Calculated properties

revM11 gives orpiment (As2S3) in P21/c (-3.6% uniaxial strain along [001]) a calculated energy band gap of 7.67 eV. When unstrained As2S3 (monoclinic, P21/c) is measured, the band gap is 2.5 eV. GGA-PBEsol predicts that Ni2Cu2Al3 in I4mm, No. 107 ((001) biaxial strain, ε∥ = +2.4%, ε⊥ = 0) has a calculated energy band gap of 0.00 eV.